DFT results

| formula | system | functional | remark | mean ¹H Fermi contact hyperfine coupling across 22 sites [MHz] | isotropic part of the hydrogen-1 hyperfine tensor (lowest of 22 sites) [MHz] | A_iso(¹H) (maximum of 22 sites) [MHz] | variability (1 SD) of the Fermi contact term of the ¹H hyperfine interaction across 22 sites [MHz] | isotropic ¹H hfcc, average of the 5 sites where it's bound to 1 Ga [MHz] | isotropic ¹H hfcc, average of the 3 sites where it's bound to 2 In [MHz] |
|---|---|---|---|---|---|---|---|---|---|
| amorphous 2:3:1 indium-gallium-zinc oxide | H that isn't a hydroxyl's at an O vacancy holding one H (charge 0; with one electron trapped on metals) | HSE06 on r2SCAN geometries | not checked against measurements; a learned potential made the glass; such forms are almost never the stable ones; some sites may ionize in a larger cell; some sites aren't minima in HSE06; some sites have a separate and much higher structure than the next lower charge's | 67 | 4.0 | 343 | 91 | 23 | 149 |